Calculated properties

r²SCAN gives hexagonal ordered LaCuGe<sub>0.5</sub>Sn<sub>0.5</sub> (P-6m2) a density of electronic states g(E) within roughly 0.4 eV on either side of the Fermi level of 0.421 states/eV per atom.
GGA-PBEsol predicts that a Ni atom occupying a Pd lattice site (NiPd) (site 2 of 4) in tetragonal Zn<sub>2</sub>Pd<sub>9</sub>W (P4/mmm) (substituted fraction x = 1/36) has a substitutional energy of 0.45 eV.
GGA-PBEsol gives the point defect Ta_{Mo} in Br5MoORb2 (No. 107) (1 out of 4) a total spin moment per cell of 3 Bohr magnetons and a highest spin magnetic moment among all atomic sites of 0.437 Bohr magnetons.
LDA gives a C atom occupying a P lattice site (CP) (site 2 of 2) in orthorhombic Al<sub>6</sub>GaP<sub>4</sub>As<sub>3</sub> (Imm2) (substituted fraction x = 1/8) a calculated widest DOS gap near the Fermi level E<sub>F</sub> of 1.004 eV and a calculated energy separation between the highest filled and lowest empty states of 0.000 eV.
BEEF-vdW predicts that a neutral vacant B site (VB) in monoclinic Pt<sub>7</sub>CaBa<sub>2</sub>B<sub>2</sub> (C2/m) (36-atom supercell, referenced to the pure elements) (remark: doubtful: it includes the strain energy of another functional's geometry) has a formation energy of 0.82 eV.
GGA-PBEsol predicts that the orthorhombic Al<sub>2</sub>BAs<sub>3</sub>(100) surface (Imm2) (film thickness 11.2 Å) has a γ<sub>surf</sub> of 0.75 J m-2.
GGA-PBEsol gives the tetragonal copper aluminum diselenide(101) surface (P4<sub>2</sub>/m) (film thickness 12.5 Å) an E<sub>vac</sub> − E<sub>CBM</sub> of 3.80 eV.
HSE gives the (100) surface of Ni2AuIn2 (P4/mbm) (3.4 Å film) (remark: doubtful: the k-mesh, or the interpolation on it, may be too coarse) a workfunction of 4.09 eV.
HSE predicts that orthorhombic ordered EuMg<sub>0.5</sub>Zn<sub>0.5</sub>Al<sub>3</sub> (C222) has a density of electronic states g(E) within roughly 0.4 eV on either side of the Fermi level of 0.233 states/eV per atom, an electron spin polarization in an energy window around E<sub>F</sub> of 2.45 %, a G<sub>H</sub> of 43.04 GPa, a polycrystalline Young's modulus (Hill) of 102.2 GPa, a maximum phonon frequency at Γ (simulation cell) of 378.3 cm⁻¹ and a highest spin magnetic moment among all atomic sites of 6.985 Bohr magnetons.
vdW-DF3-opt1 gives the trigonal BaGeOsO<sub>6</sub>(11-20) surface (P312) (film thickness 10.3 Å) (remark: doubtful: it includes the strain energy of another functional's geometry) a γ<sub>surf</sub> of 0.65 J m-2.
r²SCAN predicts that the (110) surface of NbMoN (P4/nmm) (8.7 Å film) has a calculated electronic band gap of 0.00 eV.
r²SCAN+rVV10 predicts that a neutral Cu-on-Co antisite in CuCo3Ni2S8 (R3m) (28-atom cell) has a density of electronic states g(E) within roughly 0.4 eV on either side of the Fermi level of 0.490 states/eV per atom.